When a (001) film of Ag4Cu (about 11 Å thick ({103} on the underlying tetragonal axes), with Zn for the outermost Ag) is calculated with BEEF-vdW, the work function is 4.28 eV.
We ran HISS on the (110) surface of Mg3TiNi4 (P4/mmm) (10.5 Å film) and found that its work function is 3.98 eV.
We ran BLYP on a slab model of the (11-20) surface of Pd$_2$SbY (approximately 11 Å thick, indexed in the ordered unit cell, with Au on the outermost Pd sites) and found that its work function is 3.88 eV.
When the (110) surface of CNb$_6$P$_2$ (C2/m, #12) (12.7 Å slab) is calculated with DFT (r2SCAN), the work function is 3.66 eV.
When the (100) surface of CuLaPdSn$_2$ (P4/nmm, #129) (4.5 Å slab) is calculated with DFT (r2SCAN), the work function is 4.16 eV.
We ran DFT (LDA) on the (110) surface of SrCa2Al (P4/mmm) (8.0 Å film) and found that its work function is 2.11 eV.
When the (10-10) surface of AgPd$_2$Sn$_2$ (P-3m1, #164) (3.9 Å slab) is calculated with DFT (LDA), the work function is 4.76 eV.
We ran SG4 on the (110) surface of AlCe$_2$Ru$_2$ (Cmce, #64) (10.1 Å slab) and found that its work function is 3.10 eV.